Simulation summary

When Pb substituting for Sb in La6RhSb2 (P31m) (1 in 6) is calculated with PET-OMAD-S (machine-learned potential), the ΔE_sub is 1.30 eV.